First-principles data

Formula & System & Theory & Remark & Ru 3d5/2 core-level binding energy (CLBE, Fermi-level reference, aligned to one measured peak) [eV] & Ru 3d5/2 BE shift from the substrate signal [eV] \\
\hline
bare Ru(0001) slab & surface Ru atom (bonded to 9 Ru, and to S of the adsorbate; level with the adsorbate-free surface's top heavy atom; one of 2 alike) beside intact adsorbed PhSH, coverage 0.99 per nm² & RPBE ΔSCF on r2SCAN+rVV10 geometries & its lab check passed, but had no case like this; at best metastable, as a reacted form is lower & 279.77 & -0.23 \\